TaTiGe2Si2 [C2], on the lattice of ZrTiGe2Si2
functional: OFR2
density of states within about 0.2 eV of the Fermi level: 0.346 states/eV per atom

hexagonal diamond Sn
functional: SCAN
density of states within about 0.2 eV of the Fermi level: 0.051 states/eV per atom

RuNb2 [#164], P = 6 GPa
functional: LDA
density of states within about 0.2 eV of the Fermi level: 0.490 states/eV per atom

SnAgSb2 [#65]
functional: HSE06
remark: doubtful
density of states within about 0.2 eV of the Fermi level: 0.396 states/eV per atom

InAg2Au [#139]
functional: HISS
density of states within about 0.2 eV of the Fermi level: 0.246 states/eV per atom
mean Fermi velocity: 14.22 10⁵ m/s

TaRh [Pmma], on the lattice of MoRh
functional: PBEsol
density of states within about 0.2 eV of the Fermi level: 0.874 states/eV per atom
mean Fermi velocity: 4.442 10⁵ m/s

ScLuSi [#139]
functional: r2SCAN
density of states within about 0.2 eV of the Fermi level: 1.002 states/eV per atom
shear modulus (Hill average): 58.78 GPa
Young's modulus (Hill average): 142.5 GPa
elastic constant C11: 135.8 GPa
elastic constant C12: 50.69 GPa
elastic constant C13: 41.67 GPa

BaCdIn3 [I4mm]
functional: WC
density of states within about 0.2 eV of the Fermi level: 0.394 states/eV per atom

CoMnSe2 [#115]
functional: rVV10
remark: doubtful
density of states within about 0.2 eV of the Fermi level: 0.984 states/eV per atom
mean Fermi velocity: 1.796 10⁵ m/s
spin polarisation near the Fermi level: -1.74 %
shear modulus (Hill average): 19.45 GPa
Young's modulus (Hill average): 48.82 GPa
elastic constant C11: 85.74 GPa

PdLu [#63]
functional: PBEsol
density of states within about 0.2 eV of the Fermi level: 0.614 states/eV per atom
mean Fermi velocity: 5.400 10⁵ m/s

half-Heusler PtMgSb, under biaxial strain of +1% in the (110) plane
functional: vdW-DF-cx
density of states within about 0.2 eV of the Fermi level: 0.418 states/eV per atom
mean Fermi velocity: 7.775 10⁵ m/s
energy relative to the unstrained cell: 1.727 meV/atom
mean in-plane stress, positive in tension: 1.307 GPa

ZrSiNbN3 [#156]
functional: PBEsol+SOC
density of states within about 0.2 eV of the Fermi level: 0.289 states/eV per atom